CsO4Br (space group I4_1/amd); PBEsol; electron band mass 0.68 m₀
Ba3SrCu4O6 (space group P1); PBEsol; electron band mass 0.84 m₀
BaInAgSSe2 (space group Cmcm); HSE06; electron band mass 0.15 m₀
Nb3SBr7 (space group P3m1); rVV10 (remark: doubtful); electron band mass 2.02 m₀
Al2Se2S3 (space group C2/m); r²SCAN+D3(BJ); electron band mass 0.32 m₀
YBiC3N6 (space group R3c); PBEsol; electron band mass 1.15 m₀
SnO (space group Pca2_1), 2D sheet, 2 layers; HISS; electron band mass 0.51 m₀
Bi2Sb4Se4Te5 (space group Cm), sheet, 1 layer; rVV10; electron band mass 0.10 m₀
CdZnHg2Se3Te (space group Cm); TASK; electron band mass 0.08 m₀
Zr2S3Se (space group C2/m); rVV10; electron band mass 0.47 m₀
MgGe2O3 (space group C2/m); PBEsol; electron band mass 0.79 m₀
BaPbHgO2Br2 (space group Cm); MS-PBEl; electron band mass 0.81 m₀
LiO2Cl (space group P42/ncm), sheet, 2 layers; PBEsol+D3(BJ); electron band mass 0.90 m₀
Rb2KTcO4 (space group I-4); WC; electron band mass 1.59 m₀
CsLi2Sb (space group Pmmn); LDA; electron band mass 0.20 m₀
TlNbOF4 (space group C2); PBEsol (remark: doubtful); electron band mass 1.89 m₀